Computed values

binary-encounter-Bethe (BEB) theory on Hartree-Fock orbitals with an ωB97M-V threshold gives gaseous MoO(acac) (name: (acetylacetonato)oxomolybdenum) (remark: not checked against measurements; Hartree-Fock's electronic state may differ from DFT's; a ground state's spin is unsure) a ⟨σ$_{ion}$ v⟩ for Maxwellian electrons at kT_e = 2 eV of 8.7e-16 m³/s, a ⟨σ$_{ion}$ v⟩ for Maxwellian electrons at kT_e = 3 eV of 4.9e-15 m³/s, a ⟨σ$_{ion}$ v⟩ for Maxwellian electrons at kT_e = 5 eV of 2.6e-14 m³/s and a ⟨σ$_{ion}$ v⟩ for Maxwellian electrons at kT_e = 10 eV of 1.3e-13 m³/s.

rev-vdW-DF2 predicts that MoH2Cp2 adsorbed on Mo(110) (remark: this method missed its lab check; some starts fell apart, so it may be short-lived) has a chemisorption or physisorption energy (negative if bound) of -2.98 eV and a formation energy w.r.t. Mo(s) + CH$_{4}$(g) + H$_{2}$(g) of 8.81 eV.